With HSE06 ΔSCF on r2SCAN+rVV10 geometries, we obtain for an O atom (in C12H15HfO; bonded to H and Hf; accepting 2 H bonds from O) of the adsorbed product of the step O-Hf(MeCp)2(OMe)* + H2O + H2O → O-Hf(MeCp)2(OH)* + MeOH + H2O (earlier: Hf(MeCp)2Me(OMe) binds at O-H and loses Me as CH4) on α-cristobalite SiO2(101) with 4.9 single silanols per nm² (coverage 0.61 per nm²) (remark: not checked against measurements; the product may have lower forms) a core-level O 1s binding-energy shift (relative to O bonded to 2 H in gaseous H2O) of -2.48 eV.
With HSE06 ΔSCF, we obtain for an O atom (bonded to 2 Si at 1.62 Å with an angle of 149°; 5.3 Å into the amorphous SiO2 from the interface) in a stack of nitrided SiO2 film on the Si(001) substrate (remark: atoms' shifts narrowly missed their lab check; one small model of the interface) a core-level O 1s binding-energy shift (relative to the mean line inside the amorphous SiO2) of 0.15 eV.
Calculations on an O atom (neighbours Ga at 1.77 Å (which has 4 O), Ga at 1.85 Å (4 O), Zn at 2.01 Å (4 O); 3.07 Å from the defect) at an O vacancy holding one H (charge +1; as H on metal; the missing O was bonded to 2 Ga and 1 Zn; nearest metals Ga at 1.8 Å, Zn at 1.8 Å, Ga at 2.9 Å, Zn at 3.8 Å and Ga at 3.9 Å) in am-InGaZnO4 with r2SCAN ΔSCF (remark: not checked against measurements; a learned potential made the glass; without the cell's charged background, about 0.2 eV higher per unit of positive charge) yield a core-level O 1s binding-energy shift (relative to its element's mean in the defect-free film) of 0.69 eV.
With LAK ΔSCF on r2SCAN geometries, we obtain for an O atom (neighbours Ga at 1.84 Å (which has 4 O), In at 2.19 Å (6 O), In at 2.28 Å (6 O), Zn at 2.35 Å (5 O); 2.68 Å from the defect) at an O vacancy (charge +2; the missing O was bonded to 2 In and 1 Zn; nearest metals Zn at 2.2 Å, In at 2.3 Å, In at 2.7 Å, Zn at 3.2 Å and In at 3.3 Å) in non-crystalline In–Ga–Zn oxide with [In]:[Ga]:[Zn] = 5:1:3 (remark: not checked against measurements; a learned potential made the glass; without the cell's charged background, about 0.2 eV higher per unit of positive charge) a core-level O 1s binding-energy shift (relative to its element's mean in the defect-free film) of 0.42 eV.
Calculations on an O atom (neighbours Zn at 1.94 Å (which has 4 O), Zn at 2.05 Å (4 O), In at 2.15 Å (6 O), In at 2.21 Å (5 O)) in non-crystalline In–Ga–Zn oxide with [In]:[Ga]:[Zn] = 2:1:2 (defect-free, quenched sample 4) with HSE06 ΔSCF on r2SCAN geometries (remark: not checked against measurements; a learned potential made the glass) yield a core-level O 1s binding-energy shift (relative to its element's mean in the defect-free film) of 0.03 eV.
With PBEsol ΔSCF on r2SCAN geometries, we obtain for an Ir interstitial defect (Ir_i) in monoclinic HfO2 (charge -1, atom: O with 1 Ir at 2.00 Å and 3 Hf at 2.13 to 2.21 Å, 2.0 Å from the defect) (remark: such values missed their lab check) a core-level O 1s binding-energy shift (relative to the same site in the perfect crystal) of 0.61 eV and a core-level O 1s binding-energy shift (relative to the mean over O's sites in the perfect crystal) of 0.37 eV.
With PBEsol ΔSCF on r2SCAN geometries, we obtain for an O–O defect pair (O_i–O_i) in bixbyite In2O3 (Ia-3, cubic) (charge -2, atom: O with 4 In at 2.13 to 2.16 Å and 6 O at 2.55 to 2.64 Å, part of the defect) (remark: such values missed their lab check) a core-level O 1s binding-energy shift (relative to the perfect crystal) of -1.82 eV.
Calculations on an O atom (bonded to 3 Hf at 2.11 to 2.38 Å and 1 In at 2.14 Å; 1.5 Å into the amorphous HfO2 from the interface) in a stack of HfO2 on In-terminated InP(001) with HSE06 ΔSCF (remark: atoms' shifts narrowly missed their lab check; one small model of the interface) yield a core-level O 1s binding-energy shift (relative to the mean line inside the amorphous HfO2) of 0.12 eV.